DFT results

Crystal & Symmetry & System & Functional & Remark & Result \\
\hline
TaNbInC(0001) & P$\bar{6}$m2 & Ta termination above C & r2SCAN & - & work function 4.95 eV \\
InSbS$_3$ & Pnma & S-site vacancy (V$_\text{S}$), Wyck. 4c, x/a = 0.0, y/b = 0.25, z/c = 0.88 & r²SCAN+rVV10 with HSE06 band edges & further charges may be stable & (+2/0) thermodynamic transition level above the valence band edge 1.63 eV; (+2/0) thermodynamic transition level below the conduction band edge 0.51 eV \\
Ba$_3$IrO$_6$(11$\bar{1}$) & C2/m & O termination above BaIrO$_2$, from the bulk band edges & HSE06 & - & ionization potential 4.63 eV \\
C14 SrMg$_2$(0001) & - & Sr termination above Mg and, on the other side, 3 Mg termination above Sr & r2SCAN & - & averaged surface energy E$_{surf}$ 0.67 J/m^2; average isotropic surface stress (positive = tensile) 0.2 N/m \\
TeSe & P1 & Cl dopant on a Se site (Cl$_\text{Se}$), Wyckoff position 1a (0.5, 0.23, 0.68) & r²SCAN+rVV10 with HSE06 band edges & further charges may be stable & ZPL energy for hole capture by the 0 charge state 0.64 eV; Franck–Condon shift for hole capture at charge 0 0.35 eV; mean phonon energy E$_{ph}$ for capture of a hole by the 0 charge state 10 meV; lower bound on the Huang–Rhys factor S for hole capture in charge state 0 35.1; classical barrier for nonradiative hole capture in charge state 0 0.06 eV \\
SrPdGa3 & Cmcm & (110) surface, ending in Ga over 2 Ga & r2SCAN & - & surface formation energy 0.94 J/m^2 \\
Sc$_2$Se$_2$S & C2/m & F dopant on a Se site (F$_\text{Se}$), at the chemical potential limit most favorable to the defect & r²SCAN with HSE06 band edges & - & defect formation energy E^f for a mid-gap Fermi level 0.50 eV \\
CuGaTe$_{1.792}$Se$_{0.208}$ & I$\bar{4}$2d & random-alloy phase & HSE06 & - & calculated band gap including spin-orbit coupling 1.15 eV; calculated band gap bowing parameter 0.96 eV; SOC-corrected bandgap bowing parameter 0.88 eV \\
Pd5SnAs & P4/mmm & (001) surface, ending in half a plane of As over 2 Pd & r2SCAN & - & Δz of surface As (positive away from the slab center) -0.27 angstrom \\
Co$_2$TaAl(111) & Fm$\bar{3}$m & a half-occupied layer of Al termination above Co & r2SCAN & - & on-site magnetic moment μ of the outermost Co atoms 1.20 Bohr magnetons \\
Sb$_2$O$_3$ & Pccn & Te dopant on a Sb site (Te$_\text{Sb}$) & r²SCAN with HSE06 band edges & - & ZPL energy for hole capture by the -3 charge state 1.87 eV; Franck–Condon shift for hole capture at charge -3 0.76 eV; mean phonon energy E$_{ph}$ for capture of a hole by the -3 charge state 46 meV; classical barrier for nonradiative hole capture in charge state -3 0.41 eV; peak emission energy E$_{em}$ for hole capture at charge -3 (if radiative) 1.11 eV; emission FWHM at 300 K for hole capture in charge state -3 0.52 eV \\
GaAl7N8 & Cm & Mg on Ga's site & HSE06 & further charges may be stable & PL FWHM (300 K, electron capture, initial charge 0) 0.56 eV \\
BiSiTe$_3$ & R$\bar{3}$ & Bi-site vacancy (V$_\text{Bi}$), at the chemical potential limit most favorable to the defect & r²SCAN+rVV10 with HSE06 band edges & further charges may be stable; From another starting structure this defect rearranged the whole cell, so a lower form exists, its energies are upper limits, and its levels may be wrong & defect formation energy E^f for a mid-gap Fermi level 0.37 eV \\
orthorhombic NiGe & - & single cobalt impurity atom & r2SCAN & it replaces Ni & enthalpy of solution at saturation -0.05 eV; volume change ΔV -1.4 Å³ per solute atom \\
Pd$_2$Be(103) & I4/mmm & Pd termination above Be & r2SCAN & - & surface formation energy 1.71 J/m^2 \\
MgZnSe2 & P-4m2 & interstitial H, in the growth that favours it most & r²SCAN+rVV10 with HSE06 band edges & - & defect formation energy E^f for a mid-gap Fermi level 1.90 eV \\